| Crystal | Space group | Case | Theory | Result |
|---|---|---|---|---|
| ZrSnS2Se2 | Cc | Sb_Sn, 1 in 4 | DFT-r2SCAN | lattice constant a 10.63 Å; unit cell dimension b 10.90 Å; c 7.519 Å; average distance from the dopant site to its 6 nearest neighbors 2.680 Å; relative change in volume per atom 0.285 % |
| BaC2 | C2/c | - | DFT-r2SCAN | lattice constant a 7.572 Å; unit cell dimension b 4.774 Å; c 8.196 Å |
| Ti2TaFe | I4/mmm | - | DFT-r2SCAN | lattice constant a 4.300 Å; c 13.42 Å; density 8.901 g/cm3; ⟨d_NN⟩ 2.669 Å; mean bond length at the Ti site for 13-fold coordination 2.896 Å |
| La3Y2Sn3 | P6_3/mcm | Cd_Sn, 1 in 12 | DFT-r2SCAN | lattice constant a 9.304 Å; c 6.828 Å; average distance from the dopant site to its 11 nearest neighbors 3.482 Å; relative change in volume per atom -0.055 % |